Calculated properties

* La2NiPt3Si4 (P-4m2): r2SCAN meta-GGA ħω_p 4.3 eV, square root of the mean-square Fermi velocity 0.46 ×10⁶ m/s, N_↑(E_F) + N_↓(E_F) 0.59 per eV per atom, electron–phonon coupling constant λ 0.90, λ_tr 0.99, energy below which phonons contribute 50% of the transport coupling constant λ_tr 9.4 meV